rev-vdW-DF2 predicts that NbMo2Se2Te4 in P3m1 has a density of states within about 0.4 eV of the Fermi level of 0.508 states/eV per atom.
DFT (LDA) gives D022 HfGa3 a density of states within about 0.4 eV of the Fermi level of 0.279 states/eV per atom.
HSE12s gives W_Al in 211 MAX phase Nb2AlC (site fraction 1/8) a density of states within about 0.4 eV of the Fermi level of 0.339 states/eV per atom.
DFT-HSE06 predicts that Sc4Hf3ZrN8 in R-3m has a density of states within about 0.4 eV of the Fermi level of 0.190 states/eV per atom.
DFT-HSE06 gives neutral V_In (next to 1 Co and 8 In) in CoIn8 in P31m (27-atom supercell) a density of states within about 0.4 eV of the Fermi level of 0.431 states/eV per atom.
DFT (LDA) gives nickel disilicide (NiSi2) in I4/mmm ((001) biaxial strain, ε_∥ = -0.75%) a density of states within about 0.4 eV of the Fermi level of 0.286 states/eV per atom.
TM gives Zr_Hf (8-fold site) in Hf5Ir3 in P63/mcm (site fraction 1/20) a density of states within about 0.4 eV of the Fermi level of 0.868 states/eV per atom.
DFT-r2SCAN predicts that Co2Pt3NiAu2 in P-1 has a density of states within about 0.4 eV of the Fermi level of 0.686 states/eV per atom, a spin polarisation near the Fermi level of -52.02 % and a largest spin moment on one atom of 2.150 μB.
WC gives Hf substituting for Mo in V2MoCr in Fm-3m (1 in 8) a density of states within about 0.4 eV of the Fermi level of 1.082 states/eV per atom.
SG4 gives neutral Al_Pd (next to 4 Pd and 8 Pt) in Pt4Pd3Al in I4/mmm (32-atom supercell) a density of states within about 0.4 eV of the Fermi level of 0.855 states/eV per atom.
GAM predicts that a neutral Mg vacancy (site 3 of 3) in Mg3ZrIr4 in P4/mmm (32-atom cell) has a density of states within about 0.4 eV of the Fermi level of 0.521 states/eV per atom.
HISS predicts that Pt substituting for Pd in TaPdCu4 in F-43m (1 in 4) has a density of states within about 0.4 eV of the Fermi level of 0.331 states/eV per atom.
DFT (LDA) predicts that Si_Ge (site 1 of 3) in Ca2Zn3GaGe4 in C222 (site fraction 1/12) has a density of states within about 0.4 eV of the Fermi level of 0.248 states/eV per atom.
DFT-HSE06 gives Sn_Bi in LaPd6Bi in P4/mmm (site fraction 1/4) a density of states within about 0.4 eV of the Fermi level of 0.271 states/eV per atom.
DFT (LDA) predicts that Ti2Rh5Si in Pbam has a density of states within about 0.4 eV of the Fermi level of 0.424 states/eV per atom.
DFT-PBEsol gives Sc3C2 in R-3c a density of states within about 0.4 eV of the Fermi level of 0.661 states/eV per atom.